Simulation summary

r2SCAN+rVV10//rev-vdW-DF2 gives the reaction of adsorbed CH with adsorbed O to form adsorbed OH and adsorbed C on Mo(110) (remark: not checked against measurements) an energy of reaction with all species adsorbed separately of 1.14 eV. r2SCAN+rVV10//rev-vdW-DF2 predicts that SiFCH₃* dissociation into CH₃* and SiF* on Ru(0001) (remark: not checked against measurements) has an energy of reaction with all species adsorbed separately of -0.54 eV.